{"compound": "CdGaAlTe4", "space_group": "I-4", "method": "r2SCAN+rVV10", "enthalpy of formation [eV/atom]": -0.50}
{"compound": "B4 Mo1 Ti1", "space_group": "Immm", "method": "r²SCAN", "volume [Å³/atom]": 8.6}